First-principles data

monoclinic MgCdCl2Br2 (Cm), two-dimensional crystal, N = 3 layers / PBE+D3(BJ) / mean distance to the nearest neighbour 2.598 Å / height between the outermost atoms 15.44 Å / mean spacing of the layers 6.135 Å
hexagonal ordered Ta0.5Nb0.5C (P-6m2), (11-20) surface plane, d_slab = 5.5 Å / PBEsol / mean distance to the nearest neighbour 2.073 Å / distance between the film's outermost nuclei 4.119 Å / shortest distance between two atoms 2.029 Å
rhombohedral CdHgSSe (R3m), (11-20) surface plane, d_slab = 6.5 Å / PBE / mean distance to the nearest neighbour 2.560 Å / distance between the film's outermost nuclei 4.809 Å / shortest distance between two atoms 2.490 Å
tetragonal GeAs, (1 0 0) surface plane, d_slab = 9.3 Å / PBE / mean distance to the nearest neighbour 2.519 Å / distance between the film's outermost nuclei 7.340 Å / shortest distance between two atoms 2.494 Å
rhombohedral Zr2PtNiSn2 (R3m), (11-20) surface plane, d_slab = 6.7 Å / PBE / mean distance to the nearest neighbour 2.630 Å / distance between the film's outermost nuclei 4.863 Å / shortest distance between two atoms 2.554 Å
MnP-type PtGe (Pnma), (001) surface, 6.2 Å film / PBE / mean distance to the nearest neighbour 2.532 Å / distance between the film's outermost nuclei 5.217 Å / shortest distance between two atoms 2.505 Å
wurtzite AlSb (P63mc), (11-20) surface, 10.9 Å film / r2SCAN / mean distance to the nearest neighbour 2.654 Å / distance between the film's outermost nuclei 9.160 Å / shortest distance between two atoms 2.622 Å
rhombohedral CrCl3 (R-3), sheet, 1 layer / r2SCAN+rVV10 / mean distance to the nearest neighbour 2.345 Å / height between the outermost atoms 2.674 Å / lattice constant a 5.955 Å
orthorhombic GaAl2Sb3 (Imm2), (0 1 0) surface plane, d_slab = 13.2 Å / PBE / mean distance to the nearest neighbour 2.687 Å / distance between the film's outermost nuclei 11.57 Å / shortest distance between two atoms 2.669 Å
CdHgAsI (R3m), (11-20) surface, 9.2 Å film / PBE / mean distance to the nearest neighbour 2.620 Å / distance between the film's outermost nuclei 7.719 Å / shortest distance between two atoms 2.511 Å
rhombohedral ordered Sr0.25Ca0.75O (R-3m), (11-20) surface plane, d_slab = 6.9 Å / PBEsol / mean distance to the nearest neighbour 2.238 Å / distance between the film's outermost nuclei 5.387 Å / shortest distance between two atoms 2.206 Å
trigonal Zr3CN2 (P-3m1), (10-10) surface plane, d_slab = 5.7 Å / PBE / mean distance to the nearest neighbour 2.093 Å / distance between the film's outermost nuclei 4.252 Å / shortest distance between two atoms 2.043 Å
AgAlCl4 (C2/m), sheet, 1 layer / PBE+D3(BJ) / mean distance to the nearest neighbour 2.392 Å / height between the outermost atoms 2.736 Å / lattice constant a 3.502 Å / lattice constant b 6.829 Å
trigonal CdHg2Te3 (P3m1), (11-20) surface plane, d_slab = 6.9 Å / r2SCAN / mean distance to the nearest neighbour 2.794 Å / distance between the film's outermost nuclei 5.058 Å / shortest distance between two atoms 2.780 Å
PtPdGe2 (Pmn21), (100) surface, 7.3 Å film / PBEsol / mean distance to the nearest neighbour 2.461 Å / distance between the film's outermost nuclei 5.567 Å / shortest distance between two atoms 2.428 Å
orthorhombic GeS (Pnma), two-dimensional crystal, N = 2 layers / rev-vdW-DF2 / mean distance to the nearest neighbour 2.432 Å / height between the outermost atoms 7.858 Å / mean spacing of the layers 5.240 Å
orthorhombic Si5CGe4 (Imm2), (1 0 0) surface plane, d_slab = 3.7 Å / PBEsol / mean distance to the nearest neighbour 2.136 Å / distance between the film's outermost nuclei 2.748 Å / shortest distance between two atoms 1.796 Å
η2-AlCu, (0 1 0) surface plane, d_slab = 8.0 Å / LDA / mean distance to the nearest neighbour 2.438 Å / distance between the film's outermost nuclei 6.298 Å / shortest distance between two atoms 2.373 Å
o-ZrRuP, (0 0 1) surface plane, d_slab = 3.6 Å / PBEsol / mean distance to the nearest neighbour 2.395 Å / distance between the film's outermost nuclei 2.371 Å / shortest distance between two atoms 2.278 Å
Ti2CN (P4/mmm), (110) surface, 12.9 Å film / PBE / mean distance to the nearest neighbour 2.100 Å / distance between the film's outermost nuclei 10.87 Å / shortest distance between two atoms 2.013 Å
HfZr2N3 (Pmmn), (010) surface, 9.2 Å film / PBE / mean distance to the nearest neighbour 2.207 Å / distance between the film's outermost nuclei 7.045 Å / shortest distance between two atoms 2.113 Å
orthorhombic ordered W0.5Mo0.5 (Cmmm), (0 1 0) surface plane, d_slab = 4.5 Å / PBE / mean distance to the nearest neighbour 2.585 Å / distance between the film's outermost nuclei 2.165 Å / shortest distance between two atoms 2.504 Å
B2NP (P3m1), (11-20) surface, 5.8 Å film / PBE / mean distance to the nearest neighbour 1.571 Å / distance between the film's outermost nuclei 5.445 Å / shortest distance between two atoms 1.448 Å
tetragonal Pd4S (P-421c), (1 0 0) surface plane, d_slab = 7.7 Å / r2SCAN / mean distance to the nearest neighbour 2.285 Å / distance between the film's outermost nuclei 6.731 Å / shortest distance between two atoms 2.237 Å
monoclinic YSc2In2N5 (C2/m), (1 0 0) surface plane, d_slab = 4.7 Å / PBEsol / mean distance to the nearest neighbour 2.122 Å / distance between the film's outermost nuclei 3.479 Å / shortest distance between two atoms 2.024 Å
trigonal Ge2SiC (P3m1), (11-20) surface plane, d_slab = 5.4 Å / PBE / mean distance to the nearest neighbour 2.083 Å / distance between the film's outermost nuclei 4.592 Å / shortest distance between two atoms 1.911 Å
rhombohedral NiFe (R-3m), (10-11) surface plane, d_slab = 6.4 Å / PBEsol / mean distance to the nearest neighbour 2.407 Å / distance between the film's outermost nuclei 5.616 Å / shortest distance between two atoms 2.394 Å
orthorhombic Ag3Sb (Pmmn), (1 0 0) surface plane, d_slab = 7.4 Å / PBE / mean distance to the nearest neighbour 2.935 Å / distance between the film's outermost nuclei 5.292 Å / shortest distance between two atoms 2.857 Å
monoclinic Si2GeN4 (P21/m), (0 1 0) surface plane, d_slab = 5.9 Å / LDA / mean distance to the nearest neighbour 1.682 Å / distance between the film's outermost nuclei 4.921 Å / shortest distance between two atoms 1.607 Å
ZrTi2N3 (P-3m1), (10-10) surface, 8.0 Å film / r2SCAN / mean distance to the nearest neighbour 2.030 Å / distance between the film's outermost nuclei 6.812 Å / shortest distance between two atoms 1.947 Å
monoclinic ordered Zr0.5Ti0.5Se2 (P2/m), two-dimensional crystal, N = 2 layers / PBE+D3(BJ) / mean distance to the nearest neighbour 2.587 Å / height between the outermost atoms 9.211 Å / mean spacing of the layers 5.990 Å
orthorhombic ordered Hf0.5Ti0.5Si2 (F222), (1 1 0) surface plane, d_slab = 4.2 Å / PBEsol / mean distance to the nearest neighbour 2.455 Å / distance between the film's outermost nuclei 3.046 Å / shortest distance between two atoms 2.389 Å